a (100)-oriented TiVF6 surface in Fm-3m (terminated by F over TiVF4, from the bulk band edges) was studied in DFT-HSE06, where its EA equals 4.46 eV.

a (010)-oriented YBiO4 surface in C2/c (terminated by 2 O over Y, from the bulk band edges) was studied in DFT-r2SCAN, where its ionization potential equals 7.84 eV.